First-principles data

LiFeSi2O6 [P21/c] by r2SCAN+U → shear modulus 67.7 GPa, elastic modulus 164 GPa, Poisson coefficient 0.21, ρ 3.43 g/cm³, K 92.4 GPa, universal elastic anisotropy index 0.28
C11H11NO6 [P-1, no. 2] by DFT-r2SCAN → bandgap (r2SCAN, SOC not included) 3.00 eV
LaSnOSe2 [P4/nmm, no. 129] by r2SCAN+rVV10 → plasma energy 3.57 eV, Fermi velocity v_F (rms) 8.24 ×10⁵ m/s, figure of merit ρ_0λ 32.0 ×10⁻¹⁶ Ω m², smallest intraband plasma frequency 0.21 eV, maximum plasma energy ħω_p 4.38 eV, resistivity scaling figure of merit ρλ for the best axis 21.3 ×10⁻¹⁶ Ω m²
CsTlRuF6 [Imm2, no. 44] by DFT-r2SCAN → Cs 5p electron count per atom (filled states) 6.0, mean energy of the filled cesium 5p states measured from the valence band edge -7.21 eV, Tl 6s electron count per atom (filled states) 1.9, mean energy of the filled thallium 6s states measured from the valence band edge -3.62 eV, Tl 6p electron count per atom (filled states) 0.4, mean energy of the filled thallium 6p states measured from the valence band edge -4.54 eV
WMo3Te2Se6 [P3m1, no. 156] by r2SCAN+rVV10 shifted to the HSE06 gap → static refractive index n(0) 3.71, electronic dielectric constant 13.7, refractive index at 589 nm 4.34, Δn (long-wavelength limit) 0.787, optical anisotropy Δn (589 nm) 1.062, photon energy hν at the 1 per micron onset of direct absorption 1.48 eV
C20S2F14 [C2/m, no. 12] by r2SCAN+rVV10 → sulfur electric field gradient (V_zz) 19.9 ×10²¹ V/m², S-site field-gradient asymmetry parameter 0.98, absolute value of the nuclear quadrupole coupling constant of sulfur 33.5 MHz, highest nuclear quadrupole resonance frequency of sulfur 19.2 MHz
Ba2TmInSe5 [Cmc2_1, no. 36] by r2SCAN+rVV10 → shear modulus 23.6 GPa, elastic modulus 59.5 GPa, Poisson coefficient 0.26, ρ 5.99 g/cm³, K 40.3 GPa, universal elastic anisotropy index 0.46
C2H5Cl [P2_1/c, no. 14] by r2SCAN + spin-orbit coupling → VB spin splitting 0.00 meV, valence-band spin-splitting coefficient α 0.00 eV Å, spin-splitting energy ΔE (CB) 0.00 meV, spin-splitting coefficient α for conduction electrons 0.00 eV Å
AuGeBi [C2, no. 5] by r2SCAN+rVV10 → real permittivity ε′ at 633 nm -2.1, ε″(633 nm) 37
GdV6Sn6 [P6/mmm, no. 191] by DFT-r2SCAN → gadolinium electric field gradient (V_zz) 2.57 ×10²¹ V/m², Gd-site field-gradient asymmetry parameter 0.12, absolute value of the nuclear quadrupole coupling constant of gadolinium 79.0 MHz, highest nuclear quadrupole resonance frequency of gadolinium 39.6 MHz, vanadium electric field gradient (V_zz) -3.86 ×10²¹ V/m², V-site field-gradient asymmetry parameter 0.69
MgFeBr4 [C2/m] by r2SCAN+U+rVV10 → magnetization 0.30 T
Ba5Zn4Al [P4/mmm, no. 123] by DFT-r2SCAN → interband contribution to ε_2 at 3 eV 3.7, interband contribution to ε_2 at 5 eV 2.9
GdCuOSe [P4/nmm, no. 129] by DFT-r2SCAN → O 2p electron count per atom (filled states) 4.8, mean energy of the filled oxygen 2p states measured from the valence band edge -4.06 eV, Se 4p electron count per atom (filled states) 4.9, mean energy of the filled selenium 4p states measured from the valence band edge -3.68 eV
Ti2ReB2 [P4/mbm, no. 127] by DFT-r2SCAN → formation energy -0.90 eV atom⁻¹
NaSr2UF8 [I4/mmm, no. 139] by r2SCAN+U → U local moment 2.57 μB
Tl2Cu3(AsF6)F6 [R-3m, no. 166] by r2SCAN+rVV10 → formation energy -1.98 eV atom⁻¹
Rb3NaPd2As2 [Pm, no. 6] by r2SCAN+rVV10 → nearest-neighbour Pd–As distance 2.40 Å, nearest-neighbour Na–Pd distance 3.03 Å, nearest-neighbour Rb–As distance 3.31 Å, nearest-neighbour Rb–Na distance 3.41 Å
C14H6F8Si [C2/c] by r2SCAN+rVV10 → splitting of the top two valence bands 0.00 eV
Ta2Mn3Si [P6_3/mmc, no. 194] by DFT-r2SCAN → relative change in magnetic moment per unit volumetric strain, (dM/M)/(dV/V) 2.30, K 201 GPa
Pd3Cu2Ag3 [Immm, no. 71] by DFT-r2SCAN → worst-axis ρ_0λ 17.5 ×10⁻¹⁶ Ω m²
YbCu4In [F-43m] by DFT-r2SCAN → R(450 nm) 58 %, R(550 nm) 69 %, R(633 nm) 59 %, R(650 nm) 56 %
BaTiSi2O7 [C2, no. 5] by DFT-r2SCAN → O 2p electron count per atom (filled states) 5.1, mean energy of the filled oxygen 2p states measured from the valence band edge -2.66 eV
CaAu2GaGe [P4/nmm, no. 129] by DFT-r2SCAN → 3d-projected local density of states at the Fermi level per eV per calcium atom 0.39, 5d-projected local density of states at the Fermi level per eV per gold atom 0.13, 4s-projected local density of states at the Fermi level per eV per gallium atom 0.055, 4p-projected local density of states at the Fermi level per eV per gallium atom 0.44, 4s-projected local density of states at the Fermi level per eV per germanium atom 0.047, 4p-projected local density of states at the Fermi level per eV per germanium atom 0.63
Ca2Pt4GeSb3 [P-4m2] by DFT-r2SCAN → CIELAB lightness 75, redness (a*) 1, CIELAB b* 12, chroma C* 12